α-quartz silica (space group P3_221), carbon at the silicon position, charge +1, spin 1/2, about C1 symmetry, nucleus: C with 3 O at 1.27 to 1.28 Å, part of the defect, 2.48 Å from the atom with the most spin
functional: r2SCAN on HSE06 geometries
remark: in a test radical the isotropic part was over 25% off the all-electron value
isotropic ¹³C hyperfine coupling a: 0.08 MHz
axial ¹³C hyperfine coupling b (A∥ = a + 2b): 1.04 MHz

gaseous InCl(OtBu), name: (tert-butoxo)chloroindium
functional: binary-encounter-Bethe (BEB) theory on Hartree-Fock orbitals with an ωB97M-V threshold
remark: not checked against measurements
total electron-impact ionization cross section at 70 eV: 18.5 Å²
total electron-impact ionization cross section at 100 eV: 18.2 Å²
total electron-impact ionization cross section at 200 eV: 14.8 Å²
total electron-impact ionization cross section at 500 eV: 8.89 Å²
total electron-impact ionization cross section at 1000 eV: 5.46 Å²

gas-phase reaction MoEt4 → MoHEt3 + C2H4
functional: ωB97M-V//PBE0-D3(BJ)
remark: not checked against measurements
activation enthalpy at 298 K (one step): 130.6 kJ/mol
Gibbs energy of activation at 298 K and 1 bar (one step): 144 kJ/mol
Gibbs energy of activation at 500 K and 1 bar (one step): 150 kJ/mol
Gibbs energy of activation at 700 K and 1 bar (one step): 155 kJ/mol

the gas-phase reaction Pt(CH3)2(cod) → Pt(CH3)2 + cod, cod: 1,5-cyclooctadiene
functional: a collision-limit estimate on PBE0-D3(BJ) with Lindemann falloff
remark: not checked against measurements
log10 of an upper bound on the rate constant in s⁻¹ (300 °C, in 100 Pa of N2): -1.1

pair of neutral Li and Ru atoms in vacuum, lowest electronic state found, relative to the separate atoms
functional: scalar-relativistic Hartree-Fock
remark: not checked against measurements
interaction energy (0.8 Å apart): 64.47 eV
interaction energy (0.9 Å apart): 40.50 eV
interaction energy (1 Å apart): 25.78 eV
interaction energy (1.1 Å apart): 16.88 eV
interaction energy (1.2 Å apart): 11.50 eV
interaction energy (1.3 Å apart): 7.866 eV

O-site vacancy in amorphous quaternary In–Ga–Zn–O, In:Ga:Zn = 1:2:1, mean over sites
functional: HSE06 (relaxed in HSE06)
remark: a learned potential made the glass; not checked against measurements; the RPA puts such levels lower in energy
transition level below conduction band (+2/0): 0.22 eV
transition level below conduction band (+2/0, after any downhill hop at each charge): -0.10 eV
transition level below conduction band (+2/0, with both charges kept at one site): 0.31 eV

Si vacancy near the interface of SiO2 on Si(001) under 1.5% biaxial tension, 7.6 Å into the Si from interface 1, at a site bonded to 4 Si, Fermi level at the VBM of Si, against Si
functional: r²SCAN
remark: one site in one model; the defect moves or rebonds away from this site; not checked against measurements
formation energy (charge -2): 5.04 eV

In-Ga-O in the amorphous phase (In:Ga at. ratio 1:2), O atom (neighbours Ga at 1.92 Å (which has 5 O), In at 2.12 Å (6 O), In at 2.12 Å (4 O); 4.43 Å from the defect) at an O vacancy holding one H (charge 0; as H on metal; the missing O was bonded to 1 In and 2 Ga; nearest metals Ga at 1.6 Å, Ga at 1.7 Å, In at 2.9 Å, Ga at 3.1 Å and Ga at 3.2 Å)
functional: r²SCAN
remark: a learned potential made the glass; this form is never the stable one in HSE06
net s spin on the atom (in its PAW sphere): 0.005 electrons
net p spin on the atom (in its PAW sphere): 0.056 electrons

t-ZrO2 (space group P42/nmc) co-doped with 12.5% Gd and 6.25% Ge on cation sites plus 3.12% compensating V_O per O site, stress-free, one quasi-random Zr26Gd4Ge2O62 cell
functional: r²SCAN
remark: not checked against measurements
shortest edge of the pseudocubic cell: 5.122 Å
middle edge of the pseudocubic cell: 5.167 Å
longest edge of the pseudocubic cell: 5.185 Å

Si3N4(0001) (β phase, NH2: 6.0 nm⁻², NH: 6.0 nm⁻²), O atom (in C6O6W; bonded to C; 4.3 Å above the adsorbate-free surface's top heavy atom; one of 4 alike) of reacted W(CO)6 (turned into C6H2NO6W (with NH2 from the slab, on Si)), coverage 0.67 per nm²
functional: r2SCAN+rVV10
remark: other products may be lower
bond length O-C: 1.15 Å

gaseous NiCp(OH)⁺, doublet, cation of: (cyclopentadienyl)(hydroxo)nickel
functional: ωB97X-D3(BJ)
Hirshfeld charge on the Ni atom: 0.45 e
Hirshfeld charge on the cyclopentadienyl ligand: 0.63 e
Hirshfeld charge on the hydroxo ligand: -0.07 e
Hirshfeld spin population on the Ni atom: 0.94
Hirshfeld spin population on the cyclopentadienyl ligand: -0.16
Hirshfeld spin population on the hydroxo ligand: 0.23

gaseous HfCl4(NCMe), NCMe: acetonitrile
functional: PBE0-D3(BJ)
Hf-Cl distance (centre to ligand): 2.338 Å
Hf-N distance (centre to ligand): 2.360 Å
intrinsic atomic orbital charge on the central Hf: 1.22 e
Bader charge on the central Hf: 2.49 e

wurtzite zinc oxide, fluorine-vacancy pair (F(O)–V(Zn)), in its lowest form at each charge
functional: HSE
remark: not checked against measurements
transition level above valence band (+1/0): 0.40 eV
pressure coefficient of the transition level's height above the valence band (+1/0): -21 meV/GPa
pressure coefficient of the transition level's depth below the conduction band (+1/0): 37 meV/GPa

Mn substituting for Sc at the Σ5 (310)[001] symmetric tilt grain boundary in L12 Al3Sc, substituting for Sc 3.7 Å from the boundary plane, one solute atom per 1.06 nm²
functional: r²SCAN
remark: not checked against measurements
segregation energy from a substitutional site in bulk Al3Sc (negative if bound): -0.37 eV

Al at the Σ5 (001) twist grain boundary in fcc Rh, 1.38 solute atoms per nm²
functional: r²SCAN
remark: this method missed its lab check
segregation energy from its most stable site in bulk Rh (negative if bound) (most stable site): -0.13 eV

amorphous HfO2 with 6.7 OH/nm², reaction [C4H10N]* + HfCl4 → Cl* + [C4H10N]HfCl3 at a full inhibitor layer of butylamine (bound by BuNH2 + OH* → C4H10N* + H2O; 4.2 per nm²), 1.19 nm² cell
functional: r2SCAN+rVV10
remark: one patch of a glass that a learned potential made
reacting Hf-N distance at the transition state (shorter of two): 2.43 Å
reacting Hf-N distance at the transition state (longer of two): 2.91 Å
reacting Cl-Hf distance at the transition state (shorter of two): 2.46 Å
reacting Cl-Hf distance at the transition state (longer of two): 3.00 Å